Calculated properties

[r²SCAN+rVV10] Sn_4 on ML 1T-HfS2, lowest flat-lying form: shortest Sn-Sn internuclear distance in the cluster = 2.99 Å, shortest adsorbate–S(surface) distance = 2.58 Å, total Bader charge of the cluster = 1.21 e, Σm_Hirshfeld over the cluster atoms (spin only) = 0.0 μB, adhesion energy from a single-point free-cluster reference at the supported geometry (positive if bound) = 1.79 eV
[r²SCAN+rVV10] a 3-atom Sn cluster on monolayer h-BN, lowest heaped or upright form: shortest Sn-Sn internuclear distance in the cluster = 2.83 Å, shortest adsorbate–B(surface) distance = 3.58 Å, total Bader charge of the cluster = 0.05 e, Σm_Hirshfeld over the cluster atoms (spin only) = 1.9 μB, adhesion energy from a single-point free-cluster reference at the supported geometry (positive if bound) = 0.37 eV